Calculated properties

## monoclinic AlGaYN₃ (space group Cc)
PET-MAD-S 1.6 (machine-learned potential) results
energy relative to the Cm order with 57% unlike pairs: -2.038 meV/atom